Simulation summary

Q: What does PBEsol give for the (111) face of YZrRu2 in P4/mmm?
A: The work function Φ is 3.6 eV.

Q: What does r2SCAN+rVV10 give for the (01-18) face of La4N3 in R-3m?
A: The work function Φ is 2.3 eV.

Q: What does r2SCAN give for the (110) face of ScTiN2 in P4/mmm?
A: The work function Φ is 2.4 eV.

Task: estimate the r2SCAN result for the (010) face of W7Mo5 in Cmmm.
Answer: work function Φ 3.0 eV

Task: estimate the r2SCAN result for the (011) face of HfPdAu2 in Pmmn.
Answer: work function Φ 4.8 eV

Q: What does r2SCAN give for the (310) face of Ta2Cu in I4/mcm?
A: The work function Φ is 4.3 eV.

Task: estimate the PBEsol result for the (012) face of Sr2NiGe3 in Fmmm (without spin polarization).
Answer: work function Φ 3.5 eV

Task: estimate the r2SCAN result for the (101) face of Co5Al6 in Immm.
Answer: work function Φ 4.2 eV